Calculated properties

According to TASK, H interstitial near the amorphous HfO2/amorphous SiO2 interface (distance to interface 2 = 5.5 Å, in a-HfO2, CN(O) = 1 at q = +2, CN(Hf) = 3 at q = -1) (remark: one site in one model; a metastable level in HSE06; the H stays a proton, with its electrons on the stack's own atoms; the same calculation in HSE06 missed its lab check) has a (0/-1) charge transition level above the VBM of amorphous HfO2 of 1.89 eV.
At the HISS level, near-interfacial V_O in an amorphous HfO2/Al2O3 bilayer, both layers amorphous (a-Al2O3 side, 3.1 Å from interface 2, site with 3 Al nearest neighbors) (remark: one site in one model; a metastable level in HSE06; the defect moves or rebonds away from this site; not converged with the cell's size; a lower structure may be missing; the same calculation in HSE06 missed its lab check) shows a (+2/+1) charge transition level above the VBM of amorphous HfO2 of 5.01 eV.